DFT results

When As₅O₁₂Sb₃ (P1, No. 1) is calculated with rSCAN, the electron band mass is 1.01 mₑ. When Al₂AsGaPSb (P1, No. 1) is calculated with PBEsol+D3 (remark: doubtful), the electron band mass is 0.35 mₑ. We ran optB88-vdW on CGeO₂Si (C222₁, No. 20) and found that its electron band mass is 0.53 mₑ. When a 2D slab of MoS₃Se₃W₂ (Cm, No. 8) (number of layers: 1) is calculated with GLLB-SC, the electron band mass is 0.45 mₑ.